LaAg4Si2 (Cmmm) was studied in r²SCAN, where its elastic stiffness constant C44 equals 59.3 GPa, its elastic stiffness constant C55 equals 42.8 GPa and its elastic stiffness constant C66 equals 51.6 GPa.
Within r²SCAN, Ta3Nb4Au (Pmmm) is found to have an elastic stiffness constant C11 of 268 GPa, an elastic stiffness constant C12 of 157 GPa, an elastic stiffness constant C13 of 158 GPa, an elastic stiffness constant C22 of 252 GPa, an elastic stiffness constant C23 of 144 GPa and an elastic stiffness constant C33 of 295 GPa.
Ga4Al2Bi (C2/m) was studied in r²SCAN, where its elastic stiffness constant C46 equals -2.3 GPa.
Within r2SCAN+rVV10, C24H20N6O2 (P-1) is found to have an elastic stiffness constant C44 of 17.9 GPa, an elastic stiffness constant C55 of 4.2 GPa, an elastic stiffness constant C66 of 7.8 GPa, an elastic stiffness constant C14 of -2.5 GPa, an elastic stiffness constant C15 of 1.2 GPa and an elastic stiffness constant C16 of 1.0 GPa.